First-principles data

Calculations on methanethiol adsorbed on pristine Ru(0001) (1.01 nm² supercell) with r2SCAN+rVV10 yield a Δμ_z of the cell on adsorption, with z along the outward normal and positive meaning positive end outward of 0.58 e Å, an adsorbate-induced work function shift of -1.05 eV, a ΔE_ZPE of adsorption of 0.05 eV and an entropy change upon adsorption within the harmonic approximation, T = 250 °C, p = 1 bar of -171 J/(mol K). Calculations on HfI4 adsorbed on amorphous Si3N4 film surface with NH2 and NH site densities of 4.3 and 4.3 nm⁻², respectively (1.16 nm² supercell) with r2SCAN+rVV10 (remark: includes a surface proton's move; one patch of a glass that a learned potential made; the slab has a lower form) yield a Δμ_z of the cell on adsorption, with z along the outward normal and positive meaning positive end outward of -1.30 e Å, a ΔE_ZPE of adsorption of 0.07 eV and an entropy change upon adsorption within the harmonic approximation, T = 250 °C, p = 1 bar of -205 J/(mol K). Calculations on (2,4-dimethylpentadienyl)(ethylcyclopentadienyl)ruthenium adsorbed on pristine Cu(111) (0.88 nm² supercell) with r2SCAN+rVV10 (remark: crowded by its periodic images) yield a Δμ_z of the cell on adsorption, with z along the outward normal and positive meaning positive end outward of 0.63 e Å, an adsorbate-induced work function shift of -1.29 eV, a ΔE_ZPE of adsorption of -0.05 eV and an entropy change upon adsorption within the harmonic approximation, T = 250 °C, p = 1 bar of -181 J/(mol K). With r2SCAN+rVV10, we obtain for aniline adsorbed on bare (001) face of TiSi2 in the C54 structure (Strukturbericht notation) (1.57 nm² supercell) (remark: includes a rearrangement of the surface; the slab has a lower form) a Δμ_z of the cell on adsorption, with z along the outward normal and positive meaning positive end outward of 0.41 e Å, an adsorbate-induced work function shift of -0.49 eV, a ΔE_ZPE of adsorption of 0.05 eV and an entropy change upon adsorption within the harmonic approximation, T = 250 °C, p = 1 bar of -185 J/(mol K). Calculations on trichloro(cyclopentadienyl)hafnium adsorbed on a-Al2O3 with a surface OH coverage of 7.2 per nm² (1.11 nm² supercell) with r2SCAN+rVV10 (remark: includes a surface proton's move; one patch of a glass that a learned potential made; the slab has a lower form) yield a Δμ_z of the cell on adsorption, with z along the outward normal and positive meaning positive end outward of 0.09 e Å, a ΔE_ZPE of adsorption of 0.07 eV and an entropy change upon adsorption within the harmonic approximation, T = 250 °C, p = 1 bar of -212 J/(mol K). With r2SCAN+rVV10, we obtain for tris(cyclopentadienyl)lanthanum adsorbed on a-SiO2 with a surface OH coverage of 4.1 per nm² (1.45 nm² supercell) (remark: one patch of a glass that a learned potential made; the slab has a lower form) a Δμ_z of the cell on adsorption, with z along the outward normal and positive meaning positive end outward of -0.36 e Å, a ΔE_ZPE of adsorption of 0.03 eV and an entropy change upon adsorption within the harmonic approximation, T = 250 °C, p = 1 bar of -193 J/(mol K). Calculations on butanal adsorbed on a-HfO2 with a surface OH coverage of 6.7 per nm² (1.19 nm² supercell) with r2SCAN+rVV10 (remark: one patch of a glass that a learned potential made) yield a Δμ_z of the cell on adsorption, with z along the outward normal and positive meaning positive end outward of 0.19 e Å, a ΔE_ZPE of adsorption of 0.05 eV and an entropy change upon adsorption within the harmonic approximation, T = 250 °C, p = 1 bar of -183 J/(mol K). With r2SCAN+rVV10, we obtain for CF3COOH adsorbed on pristine Mo(110) (1.12 nm² supercell) a Δμ_z of the cell on adsorption, with z along the outward normal and positive meaning positive end outward of -0.04 e Å, an adsorbate-induced work function shift of 0.04 eV, a ΔE_ZPE of adsorption of -0.02 eV and an entropy change upon adsorption within the harmonic approximation, T = 250 °C, p = 1 bar of -199 J/(mol K).